DFT results

crystal  symmetry  case  method  result
L12 Ni3Ge  Pm-3m  -  a learned potential, harmonic, on a structure that the potential relaxed and DFT didn't  MLIP-predicted lowest ω_opt(Γ) (< 0 if imaginary) 173 cm-1; highest zone-centre mode wavenumber from an ML force field neglecting LO/TO splitting 300 cm-1; MLIP-predicted frequency of the softest cell-doubling mode (negative for an unstable mode) 93 cm-1; MLIP minimum phonon frequency ω_min (negative if imaginary, otherwise 0) 0 cm-1; highest phonon frequency from a machine-learned interatomic potential 315 cm-1; ⟨ωph⟩ (ML potential) 196 cm-1
tetragonal Ba2Ti5O9 (barium titanium oxide)  P4/mmm  -  r2SCAN  theoretical density 5.56 g/cm^3; signed distance to the hull of all other phases (positive above) 41 meV/atom; cohesive energy per atom 6.46 eV atom⁻¹; total DOS at the Fermi energy 0.24 per eV per atom
tetragonal titanium phosphide (TiP)  I41md  NSP calculation  r2SCAN  mean atomic volume 15.6 A^3/atom
cubic Sc-Co compound ScCo  Pm-3m  -  r2SCAN  shear modulus of elasticity 67 GPa; Young's modulus of elasticity 165 GPa